Simulation summary

[r2SCAN] rhombohedral uranium arsenide in #166: lightness in the CIE L*a*b* color space = 64, CIELAB red-green coordinate a* = 2, b* = -2, C* value in CIELAB color space = 2